Simulation summary

PET-OMat-S (machine-learned potential) predicts that WMoO6 [P21] (+1.12% shear, axes [100] and [010]) has an E(ε) − E(0) of 0.295 meV per atom and a shear stress σ_s of 0.617 GPa.
PET-OMAD-S (machine-learned potential) gives hexagonal BaTiO3 [P63/mmc] (+4.5% shear, axes [0001] and [1-100]) an E(ε) − E(0) of 5.428 meV per atom and a shear stress σ_s of 2.973 GPa.
PBE predicts that rutile MgF2 [P42/mnm] (-1% biaxial strain in the (001) plane) has an E(ε) − E(0) of 1.638 meV per atom and an average in-plane normal stress (+ tensile, − compressive) of -1.823 GPa.
PBEsol predicts that Li5NCl2 [R-3m] (-1.5% uniaxial strain along [1-100]) has an E(ε) − E(0) of 0.759 meV per atom and a σ_uniaxial (tensile > 0) of -1.238 GPa.
PBE gives ZnGeN2 [R3m] (+2.25% shear strain between [11-20] and [1-100]) an E(ε) − E(0) of 1.438 meV per atom and a shear stress σ_s of 1.763 GPa.
PET-MAD-S 1.6 (machine-learned potential) predicts that LaAgTa2O7 [I-4m2] (-1% uniaxial strain along [110]) has an E(ε) − E(0) of 0.759 meV per atom and a σ_uniaxial (tensile > 0) of -1.625 GPa.
PBE gives Pb2TeS [R-3m] (-1.5% biaxial strain in the (0001) plane) an E(ε) − E(0) of 3.062 meV per atom and an average in-plane normal stress (+ tensile, − compressive) of -1.057 GPa.
MACE-MPA-0 (machine-learned potential) predicts that Al2NP [R3m] (+1.5% isotropic strain within the (0001) plane) has an E(ε) − E(0) of 4.621 meV per atom and an average in-plane normal stress (+ tensile, − compressive) of 3.212 GPa.
optB88-vdW gives ZrNbC2 [R-3m] (+0.75% uniaxial strain along [0001]) (remark: doubtful: it includes the strain energy of another functional's geometry) an E(ε) − E(0) of 0.214 meV per atom.
WC predicts that chalcopyrite CdSiAs2 (+3% isotropic strain within the (001) plane) has an E(ε) − E(0) of 10.19 meV per atom and an average in-plane normal stress (+ tensile, − compressive) of 2.216 GPa.
rigid-ion Morse (force field) gives SnSiO4 [Cmmm] (-1% isotropic strain within the (010) plane) an E(ε) − E(0) of 4.485 meV per atom and an average in-plane normal stress (+ tensile, − compressive) of -7.269 GPa.
MACE-MPA-0 (machine-learned potential) gives CaZnO2 [P3m1] (-1.5% isotropic strain within the (11-20) plane) an E(ε) − E(0) of 1.870 meV per atom and an average in-plane normal stress (+ tensile, − compressive) of -1.255 GPa.